Computed values

Calculations on W_In point defect close to the interface of amorphous HfO2 on amorphous In3GaZn2O8 (0.7 Å from interface 2 in a-In3GaZn2O8, coordinated by 6 O) with HISS (remark: one site in one model; one charge is only metastable; the glass itself may hold the carrier; includes a wider rearrangement of the stack; not converged with the cell's size) yield an ε(+3/+2) − E_VBM, a-In3GaZn2O8 of 4.10 eV and an ε(+3/+1) − E_VBM, a-In3GaZn2O8 of 3.66 eV.